First-principles data

When Ta on Si's site in ZrSiO4 (space group I41/amd) is calculated with DD-RSH-CAM, the nearest-neighbor Ta-O distance (charge state -4) is 1.90 Å, the Ta off-site displacement, q = -4 is 0.41 Å, the nearest-neighbor Ta-O distance (charge state -5) is 1.93 Å and the Ta off-site displacement, q = -5 is 0.47 Å.